Calculated properties

With r2SCAN+rVV10, we obtain for P21/m ZrSe3(001) on P-3m1 SrMg2As2(0001) a work of separation of 0.57 J/m², a shortest distance across of 2.65 Å and an interface dipole of 1.35 eV.